DFT results

tetragonal Ti3Al2 (I4/mmm) / r2SCAN / ρ: 3.98 g/cm³ / decomposition energy (negative if stable): 24 meV per atom / cohesive energy per atom: 4.61 eV atom⁻¹ / N(EF): 0.73 per eV per atom
triclinic potassium europium double molybdate (P-1) / r2SCAN / ρ: 4.89 g/cm³ / decomposition energy (negative if stable): -29 meV per atom / cohesive energy per atom: 5.56 eV atom⁻¹